Simulation summary

LAK on r²SCAN geometries predicts that a Zn atom (bonded to 4 O; 3.95 Å from the defect) at interstitial H (charge +1; as a hydroxyl; nearest metals Zn at 2.4 Å, Zn at 2.4 Å, Zn at 2.5 Å, Zn at 2.6 Å and Zn at 2.8 Å) in amorphous Ga-Zn oxide (Ga:Zn = 1:5) (remark: such values missed their lab check; a learned potential made the glass; includes a lasting rearrangement of the glass) has a ⁶⁷Zn quadrupolar coupling constant C_Q of 36.0 MHz.